Computed values

formula & symmetry & functional & perceptual lightness L* & CIE a* & CIELAB yellow-blue coordinate b* & C* value in CIELAB color space \\
\hline
Y₃Mg₄S₈ & C2/m & r²SCAN & 45 & -3 & -5 & 6 \\
Co2ZrGe & Fm-3m & r²SCAN & 78 & -5 & 5 & 7 \\
Pt₃Si₄ & C2/m & r²SCAN & 73 & 4 & 8 & 9 \\
Y₂PdCu₃ & Fmmm & r²SCAN & 77 & 11 & 5 & 12 \\
LaAu₂Al₄Ge & P4/nmm & r²SCAN & 75 & -1 & -2 & 2 \\
Ag₂CuAl & P4mm & r²SCAN & 85 & 2 & 1 & 2 \\
BaPt2ZnSn & I-4m2 & r²SCAN & 76 & 5 & 4 & 6 \\
Ca₆Au₅In & Cmmm & r²SCAN & 79 & 10 & 21 & 23 \\